Calculated properties

Q: What does PBEsol ΔSCF on r²SCAN geometries give for a nearest-neighbor Hᵢ–Hᵢ pair in Si₂N₂O [Cmc2₁, #36] (charge 0, atom: O with 2 Si at 1.62 Å, 2.3 Å from the defect) (remark: such values missed their lab check)?
A: The binding-energy shift of the O 1s photoemission peak from its position in the defect-free material is -0.10 eV.